G0W0@ωB97X-D3(BJ)//ωB97X-D3(BJ) predicts that gaseous In(EtCp)Me (name: (ethylcyclopentadienyl)(methyl)indium) (remark: not checked against measurements) has an IE of occupied level 19, numbered from the top with degenerate levels merged of 21.9 eV, an IE of occupied level 20, numbered from the top with degenerate levels merged of 23.7 eV, an IE of occupied level 21, numbered from the top with degenerate levels merged of 24.5 eV and an IE of occupied level 22, numbered from the top with degenerate levels merged of 26.5 eV.
G0W0@ωB97X-D3(BJ)//ωB97X-D3(BJ) predicts that gaseous Ni(MeCp)H (name: hydrido(methylcyclopentadienyl)nickel) (remark: not checked against measurements) has an IE of occupied level 19, numbered from the top with degenerate levels merged of 13.7 eV, an IE of occupied level 20, numbered from the top with degenerate levels merged of 14.0 eV, an IE of occupied level 21, numbered from the top with degenerate levels merged of 14.2 eV, an IE of occupied level 22, numbered from the top with degenerate levels merged of 14.4 eV, an IE of occupied level 23, numbered from the top with degenerate levels merged of 14.8 eV and an IE of occupied level 24, numbered from the top with degenerate levels merged of 17.0 eV.
G0W0@ωB97X-D3(BJ)//ωB97X-D3(BJ) predicts that gaseous TaCl3(OEt) (name: trichloro(ethoxo)tantalum) (remark: not checked against measurements) has an IE of occupied level 19, numbered from the top with degenerate levels merged of 24.5 eV, an IE of occupied level 20, numbered from the top with degenerate levels merged of 24.8 eV and an IE of occupied level 21, numbered from the top with degenerate levels merged of 31.4 eV.
G0W0@ωB97X-D3(BJ)//ωB97X-D3(BJ) predicts that gaseous HfCpF2 (name: (cyclopentadienyl)difluorohafnium) (remark: not checked against measurements) has an IE of occupied level 19, numbered from the top with degenerate levels merged of 35.3 eV.